First-principles data

We ran DFT-HSE06 on BeHg4S2Se3 [#44] (at 1 GPa) and found that its computed Eg is 0.38 eV.